| crystal | system | method | remark | result |
|---|---|---|---|---|
| dissociation of adsorbed RhCl(CO)2 into adsorbed Rh(CO)2 and Cl on NH-precovered Rh(211) (7.5 NH per nm²) | simulation cell of 1.07 nm² in the surface plane | RPBE//rev-vdW-DF2 | the layer rearranges into a higher form than its reference, and a lower one may exist; an adsorbed state may be short-lived | forward activation barrier from the adsorbed reactant 0.01 eV |
| elementary step Ir(MeNC(Me)NMe)(CO)2* → Ir(CH3NC(CH3)NCH2)(CO)2* + H* on an B-precovered (23.6 nm⁻²) Ir(111) slab | 1.61 nm² cell, Me-amd: N,N'-dimethylacetamidinate | optB88-vdW//rev-vdW-DF2 | the same calculation in rev-vdW-DF2 missed its lab check on clean surfaces' barriers; the surface itself rearranges; the layer rearranges into a higher form than its reference, and a lower one may exist; the search may have missed a lower arrangement of the layer; the barrier may be too low, as DFT didn't follow the whole path | forward activation barrier from the adsorbed reactant 0.90 eV; Ea of the reverse step, with the products adsorbed apart as the reference 3.19 eV; ETS relative to the gas-phase reactant -2.25 eV |
| cleavage of SiCl4* into SiCl3* + Cl* on a CoSi2(111) slab terminated by Si and pre-covered by 3.6 CO per nm² | simulation cell of 1.12 nm² in the surface plane | RPBE//rev-vdW-DF2 | the reactant is unbound in this method, so this means little | forward activation barrier from the adsorbed reactant 1.68 eV |
| the reaction (CH3)2NNH2* → N(CH3)2* + NH2* on Ru(0001) precovered with 9.8 O per nm² | 1.02 nm² cell | rev-vdW-DF2 | this method missed its lab check on clean surfaces' barriers | forward activation barrier from the adsorbed reactant 0.70 eV; ETS(covered) − ETS(clean), both relative to the gas phase 0.16 eV |
| dissociation of adsorbed CH3CH(CH3)OH into adsorbed CH3C(CH3)OH and H on C6H6-precovered Mo(110) (1.7 C6H6 per nm²) | simulation cell of 1.75 nm² in the surface plane | optB88-vdW//rev-vdW-DF2 | the same calculation in rev-vdW-DF2 missed its lab check on clean surfaces' barriers | forward activation barrier from the adsorbed reactant 0.99 eV |
| surface step Al(C2H5)(CH3O)* → Al(C2H5)* + CH3O* on Al-terminated ZrAl3(110) with the D0₂₃ structure | - | r²SCAN+rVV10//rev-vdW-DF2 | the same calculation in rev-vdW-DF2 missed its lab check | forward activation barrier from the adsorbed reactant 0.62 eV |
| *SiCl2OH → *SiCl2 + *OH on the Si-terminated (110) facet of Mo5Si3 | - | optB88-vdW//rev-vdW-DF2 | the same calculation in rev-vdW-DF2 missed its lab check | forward activation barrier from the adsorbed reactant 0.59 eV |
| cleavage of TiBr4* into TiBr3* + Br* on an Al3Ti(110) slab terminated by Al and pre-covered by 7.1 CH3 per nm² | simulation cell of 1.4 nm² in the surface plane | r²SCAN+rVV10//rev-vdW-DF2 | the same calculation in rev-vdW-DF2 missed its lab check on clean surfaces' barriers; an adsorbed state may be short-lived; the layer has a lower arrangement that the search missed; the search may have missed a lower arrangement of the layer; the layer is metastable; getting through the layer probably has a higher barrier | forward activation barrier from the adsorbed reactant 1.01 eV |
| reaction Ru(C6H6)(chd)* → Ru(cyclo[CCHCHCHCHCH])(chd)* + H* on Al-terminated RuAl(100) precovered with 1.9 CH3CH(CH2)CH3 per nm² | 1.61 nm² cell, chd: 1,3-cyclohexadiene | RPBE//rev-vdW-DF2 | the barrier may be too low, as DFT didn't follow the whole path; the reactant is unbound in this method, so this means little | forward activation barrier from the adsorbed reactant 0.85 eV |
| reaction CH3CH(CH2)CH3* → CH3C(CH2)CH3* + H* on Al-terminated θ-CuAl2(001) precovered with 2.7 (Cp) per nm² | simulation cell of 1.83 nm² in the surface plane | optB88-vdW//rev-vdW-DF2 | the same calculation in rev-vdW-DF2 missed its lab check on clean surfaces' barriers; the layer rearranges into a higher form than its reference, and a lower one may exist | forward activation barrier from the adsorbed reactant 1.21 eV; Ea of the reverse step, with the products adsorbed apart as the reference 1.28 eV |
| *CH3C(O)CHC(CH2)O → *CH3CCHC(CH2)O + *O on NiAl(100) (Al-terminated) | - | RPBE//rev-vdW-DF2 | - | forward activation barrier from the adsorbed reactant 0.44 eV |
| hydrogen transfer to the surface (SiH2Cl2* → SiHCl2* + H*) on Si-terminated NbSi2(10-12) with an initial Si adatom density of 13.7 nm⁻² | simulation cell of 1.53 nm² in the surface plane | optB88-vdW//rev-vdW-DF2 | the same calculation in rev-vdW-DF2 missed its lab check on clean surfaces' barriers; the layer has a lower arrangement that the search missed; the surface itself rearranges | forward activation barrier from the adsorbed reactant 0.66 eV; ETS relative to the gas-phase reactant 0.12 eV |
| CH3CHCH2(a) → CH3CCH2(a) + H(a) on HfN(100)-Hf/N | - | optB88-vdW//rev-vdW-DF2 | the same calculation in rev-vdW-DF2 missed its lab check | forward activation barrier from the adsorbed reactant 0.94 eV; ETS relative to the gas-phase reactant -0.17 eV |
| the reaction CH3N(CH2)CHC(CH2)O* → CH3N(CH)CHC(CH2)O* + H* on Ni/Si-terminated NiSi(010) (axes b < a < c) | - | optB88-vdW//rev-vdW-DF2 | the same calculation in rev-vdW-DF2 missed its lab check | forward activation barrier from the adsorbed reactant 1.37 eV |
| dissociation of adsorbed SiBrCl2 into adsorbed SiBrCl and Cl on Mo/Si-terminated tetragonal MoSi2(110) | - | rev-vdW-DF2 | this method missed its lab check | forward activation barrier from the adsorbed reactant 0.12 eV |
| SiICH3* → CH3* + SiI* on the Si-terminated HfSi(210) surface (b < c < a) | - | rev-vdW-DF2 | this method missed its lab check | forward activation barrier from the adsorbed reactant 1.34 eV |
| the reaction WOF4* → WF4* + O* on Si-terminated tetragonal WSi2(112) precovered with 14.5 Si per nm² | 1.24 nm² cell | rev-vdW-DF2 | this method missed its lab check on clean surfaces' barriers; an adsorbed state may be short-lived; the search may have missed a lower arrangement of the layer; only an estimate, as no saddle converged | forward activation barrier from the adsorbed reactant 0.46 eV |
| the reaction cyclo[CH2CH2CH2CH2CHCH]* → cyclo[CH2CH2CH2CHCHCH]* + H* on Si/Ti-terminated Ti5Si3(0001) | - | RPBE//rev-vdW-DF2 | the program warned about an electronic state | forward activation barrier from the adsorbed reactant 0.64 eV; ETS relative to the gas-phase reactant 0.32 eV |
| the reaction cyclo[CH(CH3)CH2N(CH3)2SiO]* → SiOCH(CH2N(CH3)2)(CH3)* on Ni(111) | - | optB88-vdW//rev-vdW-DF2 | the same calculation in rev-vdW-DF2 missed its lab check; the surface itself rearranges; further bonds break past the saddle | forward activation barrier from the adsorbed reactant 2.45 eV |
| *CH3CHCH2 → *CH3CCH2 + *H on Ni2Al3(10-11) (Al-terminated) | - | optB88-vdW//rev-vdW-DF2 | the same calculation in rev-vdW-DF2 missed its lab check | forward activation barrier from the adsorbed reactant 1.24 eV; ETS relative to the gas-phase reactant -0.40 eV |
| Mo(NH2)(CO)4_ads → Mo(NH2)(CO)3_ads + CO_ads on Mo2N(001) (β phase, Mo/N surface termination) | - | r²SCAN+rVV10//rev-vdW-DF2 | the same calculation in rev-vdW-DF2 missed its lab check; a ligand is bound by another atom than usual; the barrier may be far too high, as the path may not begin at the reactant's lowest pose | forward activation barrier from the adsorbed reactant 0.54 eV |
| reaction TaH(NH3)Cp2* → Ta(NH3)Cp2* + H* on N-terminated ε-TaN(10-11) | - | RPBE//rev-vdW-DF2 | an adsorbate's ring lies on the surface, and has nearly left its metal; the barrier may be far too high, as the path may not begin at the reactant's lowest pose | forward activation barrier from the adsorbed reactant 0.73 eV |
| loss of one H atom from adsorbed CH3NH to the Pt(111) surface, leaving CH2NH* and H* | - | optB88-vdW//rev-vdW-DF2 | the same calculation in rev-vdW-DF2 missed its lab check | forward activation barrier from the adsorbed reactant 0.64 eV |
| the reaction SiBrI2* → SiI2* + Br* on Si-terminated C49-TiSi2(021) (axes a < c < b) | - | optB88-vdW//rev-vdW-DF2 | the same calculation in rev-vdW-DF2 missed its lab check; the surface itself rearranges; an adsorbate has partly split | forward activation barrier from the adsorbed reactant 0.36 eV |
| the reaction H2* → 2 H* on Al/Rh-terminated RhAl(110) precovered with 8.9 CH3 per nm² | 1.01 nm² cell | RPBE//rev-vdW-DF2 | getting through the layer probably has a higher barrier | forward activation barrier from the adsorbed reactant 0.39 eV; Ea of the reverse step, with the products adsorbed apart as the reference 0.35 eV; ETS relative to the gas-phase reactant 0.41 eV |
| reaction Sc(Me-amd)3* → Sc(CH3NC(CH3)NCH2)(Me-amd)2* + H* on Al/Sc-terminated Al3Sc(111) precovered with 6.9 CH3 per nm² | 2.03 nm² cell, Me-amd: N,N'-dimethylacetamidinate | r²SCAN+rVV10//rev-vdW-DF2 | the same calculation in rev-vdW-DF2 missed its lab check on clean surfaces' barriers | forward activation barrier from the adsorbed reactant 1.61 eV; ETS relative to the gas-phase reactant 0.68 eV |
| reaction Pt(CH3)2(CO)2* → Pt(CH2)(CH3)(CO)2* + H* on Si-terminated PtSi(011) (axes b < a < c) precovered with 3.8 CH3 per nm² | simulation cell of 1.58 nm² in the surface plane | optB88-vdW//rev-vdW-DF2 | the same calculation in rev-vdW-DF2 missed its lab check on clean surfaces' barriers | forward activation barrier from the adsorbed reactant 1.48 eV; ETS relative to the gas-phase reactant 0.09 eV; ETS(covered) − ETS(clean), both relative to the gas phase 0.77 eV |